Computed values

[GW (G0W0@PBE)] LiF in Fm-3m, +1% uniaxial strain along [001]: theoretical minimum direct band gap = 13.45 eV; vs observed: unstrained LiF (Fm-3m): band gap 13.6 eV (direct)
[GLLB-SC] antifluorite Na2Te: direction-averaged hole mass mh (harmonic mean) = 0.850 mₑ
[PET-OMat-S (machine-learned potential)] ordered Sc0.5In0.5N in P3m1, #156: E_f = -0.8 eV atom⁻¹
[PBEsol+D3(BJ)] ZnSiN2 in R3m, #160: average electron effective mass = 0.22 mₑ
[GW (G0W0@PBEsol)] B1 SrO: theoretical bandgap energy = 4.9 eV; vs observed: band gap 5.8 eV
[PET-OMAD-S (machine-learned potential)] ordered NaI0.25Cl0.75 in Pm-3m, #221: average volume per atom = 25 Å³/atom
[PBEsol] CaZnO2 in I41/amd, #141: average electron effective mass = 0.34 mₑ
[PBEsol] w-BN in P63mc: direction-averaged hole mass mh (harmonic mean) = 0.692 mₑ
[PBEsol] ScPdSb in F-43m, on the lattice of ScNiSb: theoretical minimum direct band gap = 1.519 eV
[PBEsol] tetragonal SiS2 in I-42d, #122, (001) plane strained biaxially by -4.5%: shear sound speed (polycrystalline) = 2.979 km s⁻¹, θD from elastic constants = 356.6 K
[PBEsol] CuAu-ordered GaP0.5As0.5 in P-4m2, #115, (001) plane strained biaxially by -3%: strain perpendicular to the (001) plane = 2.583 %
[GW (G0W0@PBE)] zinc-blende ZnTe, at 4 GPa: theoretical bandgap energy = 2.6 eV; vs observed: ZnTe (cubic, F-43m) at ambient pressure: band gap 2.2 eV (298 K)